compound & symmetry & case & theory & remark & result \\
\hline
antiperovskite IK3O & - & native oxygen interstitial (O_i) & r2SCAN+rVV10 with HSE06 band edges & further charges may be stable & zero-phonon transition energy for hole capture by the q = -2 defect 2.07 eV \\
silicon & - & manganese interstitial (Mn_i) & HSE06 hybrid DFT & - & ZPL (e⁻ capture at q = +2) 0.75 eV; Franck–Condon shift for electron capture at charge +2 0.08 eV; ⟨ħω⟩ (e⁻ capture, initial q = +2) 38 meV; luminescence band maximum for radiative capture of an electron by the defect with charge +2 0.66 eV; emission bandwidth at room temperature for electron capture by a center of charge +2 0.17 eV \\
tetragonal scheelite bismuth vanadate & - & vacancy on the vanadium sublattice (v_V) & r2SCAN with HSE06 band edges & - & zero-phonon transition energy for hole capture by the q = -2 defect 1.81 eV \\
BaLa2O4 & Fd-3m & nitrogen substitutional on oxygen (N_O) & r2SCAN with HSE06 band edges & - & ZPL (e⁻ capture at q = 0) 2.63 eV \\
hexagonal La2O3 & P-3m1 & W on La's site & r2SCAN with HSE06 band edges & further charges may be stable & zero-phonon transition energy for hole capture by the q = +2 defect 3.40 eV; relaxation energy for hole capture in charge state +2 1.06 eV; average vibrational quantum for hole capture by a center of charge +2 65 meV; Huang–Rhys factor (lower bound) for hole capture in the +2 charge state 16.2; classical barrier ΔE_b for non-radiative hole capture in the +2 charge state 1.29 eV; free-to-bound emission peak (radiative hole capture, initial q = +2) 2.34 eV \\
Pb3ZrTi2O9 & Pmm2 & Eu on Pb's site, site 1a at 0 0 0 & r2SCAN with HSE06 band edges & - & ZPL (e⁻ capture at q = +1) 1.71 eV \\
tetragonal dysprosium niobate & - & vanadium substitutional on niobium & r2SCAN with HSE06 band edges & further charges may be stable & zero-phonon transition energy for hole capture by the q = -1 defect 3.91 eV; classical barrier ΔE_b for non-radiative hole capture in the -1 charge state 1.85 eV; free-to-bound emission peak (radiative hole capture, initial q = -1) 2.83 eV \\
Sr4AlNbO8 & P21/c & W on Nb's site & r2SCAN with HSE06 band edges & - & zero-phonon transition energy for hole capture by the q = 0 defect 3.77 eV; relaxation energy for hole capture in charge state 0 0.77 eV; average vibrational quantum for hole capture by a center of charge 0 73 meV; Huang–Rhys factor (lower bound) for hole capture in the 0 charge state 10.6; classical barrier ΔE_b for non-radiative hole capture in the 0 charge state 2.94 eV; free-to-bound emission peak (radiative hole capture, initial q = 0) 3.01 eV \\
hexagonal barium aluminate & P6_3 & vacancy on the oxygen sublattice (V_O), 6c (0.18, 0.68, 0.74) & r2SCAN with HSE06 band edges & further charges may be stable & zero-phonon transition energy for hole capture by the q = +1 defect 3.08 eV; relaxation energy for hole capture in charge state +1 1.88 eV; average vibrational quantum for hole capture by a center of charge +1 51 meV; Huang–Rhys factor (lower bound) for hole capture in the +1 charge state 37.1; classical barrier ΔE_b for non-radiative hole capture in the +1 charge state 0.19 eV; free-to-bound emission peak (radiative hole capture, initial q = +1) 1.19 eV \\
strontium magnesium tungstate & I4/m & tungsten-on-magnesium antisite defect (W_Mg) & r2SCAN with HSE06 band edges & - & zero-phonon transition energy for hole capture by the q = +1 defect 3.68 eV; relaxation energy for hole capture in charge state +1 0.73 eV; average vibrational quantum for hole capture by a center of charge +1 74 meV; Huang–Rhys factor (lower bound) for hole capture in the +1 charge state 9.9; classical barrier ΔE_b for non-radiative hole capture in the +1 charge state 2.99 eV; free-to-bound emission peak (radiative hole capture, initial q = +1) 2.95 eV \\
BaO9RbScSi3 & P2_1/c & vacancy on the oxygen sublattice (V_O), 4e site (0.1, 0.71, 0.0) & r2SCAN with HSE06 band edges & further charges may be stable & zero-phonon transition energy for hole capture by the q = 0 defect 3.36 eV \\
coesite (silica) & C2/c & copper interstitial (Cu_i) & r2SCAN with HSE06 band edges & further charges may be stable & zero-phonon transition energy for hole capture by the q = -1 defect 5.90 eV \\
O9V2Zn4 & P2_1 & vanadium-on-zinc antisite defect, Wyckoff site 2a, x = 0.28, y = 0.7, z = 0.39 & r2SCAN with HSE06 band edges & - & zero-phonon transition energy for hole capture by the q = +2 defect 2.01 eV; relaxation energy for hole capture in charge state +2 0.98 eV; average vibrational quantum for hole capture by a center of charge +2 77 meV; Huang–Rhys factor (lower bound) for hole capture in the +2 charge state 12.8; classical barrier ΔE_b for non-radiative hole capture in the +2 charge state 0.27 eV; free-to-bound emission peak (radiative hole capture, initial q = +2) 1.02 eV \\
silicon oxide phosphate & R-3 & niobium substitutional on silicon (Nb_Si), 6c (0, 0, 0.18) & r2SCAN with HSE06 band edges & - & zero-phonon transition energy for hole capture by the q = 0 defect 4.20 eV; relaxation energy for hole capture in charge state 0 1.04 eV; average vibrational quantum for hole capture by a center of charge 0 114 meV; Huang–Rhys factor (lower bound) for hole capture in the 0 charge state 9.1; classical barrier ΔE_b for non-radiative hole capture in the 0 charge state 2.41 eV; free-to-bound emission peak (radiative hole capture, initial q = 0) 3.16 eV \\
tin(IV) iodate & P-1 & native tin interstitial (Sn_i) & r2SCAN+rVV10 with HSE06 band edges & further charges may be stable & zero-phonon transition energy for hole capture by the q = +3 defect 2.12 eV; relaxation energy for hole capture in charge state +3 0.92 eV; average vibrational quantum for hole capture by a center of charge +3 60 meV; Huang–Rhys factor (lower bound) for hole capture in the +3 charge state 15.2; classical barrier ΔE_b for non-radiative hole capture in the +3 charge state 0.40 eV; free-to-bound emission peak (radiative hole capture, initial q = +3) 1.21 eV \\
niocalite (Ca7FNbO17Si4) & - & oxygen-on-fluorine antisite defect (O_F) & r2SCAN with HSE06 band edges & - & ZPL (e⁻ capture at q = 0) 3.89 eV; Franck–Condon shift for electron capture at charge 0 1.46 eV; ⟨ħω⟩ (e⁻ capture, initial q = 0) 51 meV; luminescence band maximum for radiative capture of an electron by the defect with charge 0 2.43 eV; emission bandwidth at room temperature for electron capture by a center of charge 0 0.74 eV \\